Simulation summary

Task: estimate the r2SCAN result for Pb2GeSi (R3m, #160).
Answer: near-Fermi-level density of states (DOS, window half-width ≈ 0.2 eV) 0.092 states/eV per atom

Task: estimate the PBEsol result for Al2Pd3Ti (P-3m1, #164) (on the lattice of TiNi3Al2).
Answer: near-Fermi-level density of states (DOS, window half-width ≈ 0.2 eV) 0.332 states/eV per atom

Task: estimate the TPSS result for WVZrC2 (R3m, #160) (+2.4% biaxial strain in the (0001) plane) (remark: doubtful: the k-mesh, or the interpolation on it, may be too coarse).
Answer: near-Fermi-level density of states (DOS, window half-width ≈ 0.2 eV) 0.315 states/eV per atom

Q: What does PBE give for CoNiSi4 (P4/mmm) (+1% biaxial strain in the (001) plane)?
A: The near-Fermi-level density of states (DOS, window half-width ≈ 0.2 eV) is 0.198 states/eV per atom, the total energy per atom referenced to zero strain is 1.396 meV per atom and the average in-plane stress (tensile positive) is 1.941 GPa.

Q: What does PBE give for Cu2Mg (I4/mmm, #139) (+3% uniaxial strain along [100], other dimensions held)?
A: The near-Fermi-level density of states (DOS, window half-width ≈ 0.2 eV) is 0.324 states/eV per atom, the ⟨vF⟩ is 10.47 10⁵ m/s and the uniaxial stress σ (positive in tension) is 2.127 GPa.

Q: What does AM05 give for ZnMg (Pm-3m, #221)?
A: The near-Fermi-level density of states (DOS, window half-width ≈ 0.2 eV) is 0.318 states/eV per atom and the ⟨vF⟩ is 12.88 10⁵ m/s.

Task: estimate the PBEsol result for a two-dimensional structure of WVZr2Se8 (+3.6% biaxial strain in its plane) (remark: not the ground state).
Answer: near-Fermi-level density of states (DOS, window half-width ≈ 0.2 eV) 0.648 states/eV per atom, electron spin polarization in an energy window around EF 38.03 %, largest atomic spin magnetic moment 1.340 μB, total energy per atom referenced to zero strain 21.01 meV per atom and mean in-plane stress (σxx + σyy)/2 (negative in compression) 2.371 N/m

Q: What does r2SCAN give for RuO2 (P42/mnm) (+1.2% biaxial strain in the (001) plane)?
A: The near-Fermi-level density of states (DOS, window half-width ≈ 0.2 eV) is 0.515 states/eV per atom, the total energy per atom referenced to zero strain is 3.794 meV per atom and the average in-plane stress (tensile positive) is 4.934 GPa.

Q: What does PBE+D2 give for Zr2SeTe3 (P3m1, #156)?
A: The near-Fermi-level density of states (DOS, window half-width ≈ 0.2 eV) is 0.301 states/eV per atom.

Task: estimate the LDA (VWN) result for gamma-TiH (P4_2/mmc, #131).
Answer: near-Fermi-level density of states (DOS, window half-width ≈ 0.2 eV) 0.590 states/eV per atom

Q: What does PBEsol give for Ti2ZrN3 (P-3m1, #164) (-1.5% biaxial strain in the (0001) plane)?
A: The near-Fermi-level density of states (DOS, window half-width ≈ 0.2 eV) is 0.354 states/eV per atom, the total energy per atom referenced to zero strain is 7.461 meV per atom and the average in-plane stress (tensile positive) is -7.729 GPa.

Task: estimate the PW91 result for NbZrPb2O6 (I4mm, #107).
Answer: near-Fermi-level density of states (DOS, window half-width ≈ 0.2 eV) 0.374 states/eV per atom